Task: estimate the DFT-HSE06 result for BaMgPtGe2 (I-4m2).
Answer: minimum optical phonon frequency ω_min at the Γ point (imaginary modes negative) 60.72 cm^-1

Q: What does r²SCAN+SOC give for PdVTi2 (No. 131)?
A: The average volume per atom is 15.1 Å³ per atom.